FeB-type HfSi, neutral native silicon interstitial (Si_i), supercell size: 32 atoms | optB88-vdW | DOS within ~0.4 eV of EF: 0.329 states/eV per atom
HfNbCS in P-6m2, (11-20) surface, 6.6 Å film | GGA-PBEsol | computed energy gap: 0.0 eV